Simulation summary

With PBEsol on HSE06 geometries, we obtain for vanadium (V, which isn't a vacancy) on Si's site in α-quartz SiO2 in P3221 (charge -1, spin 1, about C2 symmetry, nucleus: V with 4 O at 1.86 Å, part of the defect and with the most spin) a net spin on the atom (in its Voronoi cell) of 1.769 electrons.
Calculations on Sn on Si's site next to Zn on Si's site in diamond cubic Si in Fd-3m (charge -1, spin 1/2, about C3v symmetry, nucleus: Si with 1 Zn at 2.33 Å and 3 Si at 2.33 to 2.35 Å, 3.83 Å from the atom with the most spin, mean of 3 alike) with DD-PBE0 on HSE06 geometries yield a net spin on the atom (in its Voronoi cell) of 0.030 electrons.
Calculations on N on C's site next to interstitial N in 4H-SiC in P63mc (4H polytype, charge +1, spin 1/2, on the quasi-cubic site of C, about Cs symmetry, nucleus: Si with 1 N at 1.72 Å and 3 C at 1.84 to 1.90 Å, 2.51 Å from the atom with the most spin) with r2SCAN on HSE06 geometries yield a net spin on the atom (in its Voronoi cell) of 0.021 electrons.
With r2SCAN on HSE06 geometries, we obtain for the vacancy–vacancy complex (V_O–V_Hf) in HfZrO4 in Pc, no. 7 (polar orthorhombic phase, Hf and Zr in alternate (001) planes, charge -1, spin 1/2, on the O site with 2 Hf and 1 Zr at a mean 2.11 Å, about C1 symmetry, nucleus: Hf with 8 O at 2.05 to 2.70 Å, 2.7 Å from the atom with the most spin) (remark: this charge is never the stable one) a net spin on the atom (in its Voronoi cell) of -0.007 electrons.
With HSE06 hybrid DFT, we obtain for Cr on Si's site in β-Si3N4 in P63/m (charge 0, spin 1, about Cs symmetry, nucleus: Si with 4 N at 1.71 to 1.74 Å, 2.94 Å from the atom with the most spin, mean of 4 alike) a net spin on the atom (in its Voronoi cell) of 0.007 electrons, a net s spin on the atom (in its PAW sphere) of 0.002 electrons, a net p spin on the atom (in its PAW sphere) of 0.004 electrons and a net d spin on the atom (in its PAW sphere) of 0.002 electrons.
With DD-PBE0 on HSE06 geometries, we obtain for the H–Al complex (H_i–Al_Hf) in baddeleyite-type HfO2 (charge +1, spin 1/2, about C1 symmetry, nucleus: Hf with 7 O at 2.03 to 2.20 Å, 2.2 Å from the atom with the most spin) (remark: a lower, rearranged state exists) a net spin on the atom (in its Voronoi cell) of -0.011 electrons.
Calculations on a N vacancy (V_N) in sinoite (Si2N2O) (charge +2, spin 1/2, about C1 symmetry, nucleus: Si with 1 O at 1.62 Å and 3 N at 1.71 to 1.75 Å, 2.91 Å from the atom with the most spin) with HSE06 hybrid DFT (remark: this charge is never the stable one) yield a net spin on the atom (in its Voronoi cell) of 0.006 electrons, a net s spin on the atom (in its PAW sphere) of 0.001 electrons, a net p spin on the atom (in its PAW sphere) of 0.003 electrons and a net d spin on the atom (in its PAW sphere) of 0.001 electrons.